Simulation summary

At the DFT (PBEsol) level, Zn$_4$CaSe$_5$ (space group I$\bar{4}$m2) shows a harmonic mean of the directional hole effective masses of 0.683 m₀.
At the HSE06+D3(BJ) level, AlSe (aluminum monoselenide) (space group R$\bar{3}$m) shows a calculated E$_g$^dir of 2.974 eV and an energy relative to the R3m phase of 6.53 meV atom⁻¹.